* GeZrO3 (R3m): DFT-r2SCAN elastic modulus C<sub>13</sub> 77.58 GPa, elastic modulus C<sub>33</sub> 110.1 GPa, elastic modulus C<sub>44</sub> 36.98 GPa, isotropic Poisson ratio (VRH) 0.337, polycrystalline P-wave velocity 5.983 km/s, transverse acoustic velocity v<sub>T</sub> in polycrystalline form 2.970 km/s